DFT results

## freestanding (100)-oriented ZrO₂ thin film 4 cation layers thick, cut from the ferroelectric orthorhombic Pca2_1 phase, in-plane variable-cell relaxation, area A taken as cut, bare surfaces, polar axis ∥ [001]
one-shot HSE06 on r2SCAN+rVV10 orbitals and geometries results
remark: this method missed its lab check; the k-mesh can miss a band edge
ionisation energy (from the bulk band edge, face with the higher vacuum level): 9.02 eV
ionisation energy (from the bulk band edge, face with the lower vacuum level): 8.63 eV

## freestanding HfO₂ membrane with (111) faces and 5 cation layers, derived from the monoclinic P21/c polymorph, adsorbate density 4 HF/49 Å² on each face
one-shot HSE06 on r2SCAN+rVV10 orbitals and geometries results
remark: not checked against measurements; sensitive to the arrangement of H; the k-mesh can miss a band edge
ionisation energy (mean of both faces): 8.58 eV
electron affinity (mean of both faces): 2.70 eV
theoretical band gap (counting any surface states): 5.88 eV